DFT results

Formula	Symmetry	Functional	Remark	E<sub>form</sub> [eV per atom]
Bi2TaNbO8	P2	mBEEF	-	-2.3
RbPS<sub>2</sub>	#9	MACE-MPA-0 (machine-learned potential)	-	-0.7
AlGaIn2As4	R3m, rhombohedral	WC	doubtful: it includes the strain energy of another functional's geometry	-0.3
AlNiP	#216	SOGGA11	-	-0.6